{"compound": "a free-standing (-111) film of 5 cation layers cut from monoclinic (P21/c) Hf0.5Zr0.5O2", "system": "Hf and Zr in alternate planes, with 1 × (O replaced by 2 Cl) on each face per 44 Å² cell", "method": "r2SCAN+rVV10", "remark": "not checked against measurements", "mean bond length in cation layer 1 (counted from the face with the higher vacuum level) [Å]": 2.181, "mean bond length in cation layer 2 (counted from the face with the higher vacuum level) [Å]": 2.133, "mean bond length in cation layer 3 (counted from the face with the higher vacuum level) [Å]": 2.133, "mean bond length in cation layer 4 (counted from the face with the higher vacuum level) [Å]": 2.134, "mean bond length in cation layer 5 (counted from the face with the higher vacuum level) [Å]": 2.175}
{"compound": "vacuum-separated ZrO2 (101) slab containing 6 cation planes and constructed from the tetragonal structure (space group P42/nmc)", "system": "planes indexed in a 3.6 Å × 3.6 Å × 5.2 Å cell, no surface passivation, 2 substitutional La (Zr site, 2nd cation layer) and 1 vacant O site per 45 Å² cell", "method": "LDA on r2SCAN+rVV10 geometries", "remark": "not checked against measurements; the doped film is only metastable", "solution energy (taking up hexagonal La2O3 and giving off monoclinic ZrO2) [eV per La]": -0.418, "change on doping in the vacuum-level step (face near the dopants minus far face) [eV]": -1.15}
{"compound": "aqueous species SnCl(OH)5²⁻", "system": "octahedral, S = 0", "method": "ωB97M-V/SMD//B3LYP-D4 with 12 explicit outer waters", "total intrinsic atomic orbital charge on the outer waters [e]": -0.63}
{"compound": "unsupported (211) nanosheet comprising 3 cationic layers of antipolar Pbca-HfO2", "system": "indexed with a = 10.0 Å, b = 5.2 Å, c = 5.0 Å, no adsorbates", "method": "r2SCAN+rVV10", "remark": "the same calculation in HSE06 missed its lab check; the k-mesh can miss a band edge", "ionisation energy (from the bulk band edge, mean of both faces) [eV]": 7.60}
{"compound": "clean (100) surface of TiN", "system": "reaction Mo(PhEt)2 → C16H19Mo* + H* (by C-H scission, on the surface's metal atoms; Mo(PhEt)2 = bis(ethylbenzene)molybdenum) at a full inhibitor layer of trimethoxy(propyl)silane (bound by Si(nPr)(OMe)3 → SiC5H13O2* + CH3O*; 1.7 per nm²), lateral cell area: 1.78 nm²", "method": "r2SCAN+rVV10", "remark": "an unconfirmed saddle", "reacting C-H distance at the transition state [Å]": 1.73, "reacting H-Ti distance at the transition state [Å]": 2.38, "reacting C-Ti distance at the transition state [Å]": 2.31}
{"compound": "the reaction CCHCHC(C)CHC* → CCHCHCCHC* + C* on Rh(111)", "method": "harmonic transition-state theory on r2SCAN+rVV10//rev-vdW-DF2", "remark": "the same calculation in rev-vdW-DF2 missed its lab check on barriers; the saddle has no imaginary mode on a rigid slab; the barrier may be too low, as DFT didn't follow the whole path; the slab's lower magnetic state isn't used", "log10 of the forward rate constant in s⁻¹ (200 °C)": 0.7, "log10 of the forward rate constant in s⁻¹ (300 °C)": 2.8, "log10 of the forward rate constant in s⁻¹ (400 °C)": 4.4, "log10 of the backward rate constant in s⁻¹ (300 °C, per site at unit coverages)": 2.4}
{"compound": "two-atom system of uncharged Se and I in free space", "system": "lowest-lying state found, central collision (b = 0), energy in the centre-of-mass frame", "method": "scalar-relativistic Hartree-Fock", "remark": "not checked against measurements", "distance of closest approach (at 1000 eV) [Å]": 0.679, "distance of closest approach (at 3000 eV) [Å]": 0.4768}
{"compound": "Al at the Ir(111)/β-Si3N4(0001) coincidence interface", "system": "one solute per 1.60 nm² of interface, lattice-matched at 25:3 surface cells with a 30° twist, mismatch strain of 3.2% and 3.2% taken up by Si3N4", "method": "DFT (PBEsol)", "remark": "the same calculation in r2SCAN missed its lab check; an idealized interface, with no sites tried inside the Si3N4", "Rice-Wang change in the work of separation per solute atom (negative if embrittling) (solute on the Ir fracture surface) [eV]": 0.18}
{"compound": "reaction CH2CHCH2* + O* → CH2CHCH* + OH* on the Co(0001) surface", "method": "harmonic transition-state theory on optB88-vdW//rev-vdW-DF2", "remark": "the same calculation in rev-vdW-DF2 missed its lab check on barriers", "log10 of the forward rate constant in s⁻¹ (200 °C, per site at unit coverages)": 1.5, "log10 of the forward rate constant in s⁻¹ (300 °C, per site at unit coverages)": 3.5, "log10 of the forward rate constant in s⁻¹ (400 °C, per site at unit coverages)": 4.9, "log10 of the backward rate constant in s⁻¹ (300 °C, per site at unit coverages)": 6.1}
{"compound": "the aqueous cleavage of the B-O bond of B(OH)2-OPO(OH)2 (a cluster model of borophosphosilicate glass) by OH⁻", "system": "3 further explicit waters, etchant at 1 mol/L, associative path", "method": "PBE0-D3(BJ)/SMD//B3LYP-D4", "remark": "this method missed its lab check; the change with temperature is unreliable", "log10 of the Eyring rate per bond in s⁻¹ (80 °C, 1 mol/L of etchant)": 7.9}
{"compound": "α-Al2O3", "space_group": "R-3c", "system": "Fe substitutional on Al (FeAl), spin state with total moment 4 μB for defect charge -1 and 3 μB for defect charge -2", "method": "HSE06 hybrid DFT", "remark": "such energies were too low in their lab check", "vertical photoionization energy (electron release from charge -2) [eV]": 1.75, "vertical emission energy if radiative (hole capture at charge -2) [eV]": 6.36}
{"compound": "amorphous oxide with a metal composition of In:Ga:Zn = 1:1:4", "system": "O atom (bonded to 4 Zn at 1.91 to 2.03 Å), pristine, quenched model 3", "method": "LAK on r2SCAN geometries", "remark": "such values missed their lab check; a learned potential made the glass", "quadrupole coupling C_Q of ¹⁷O [MHz]": 1.88}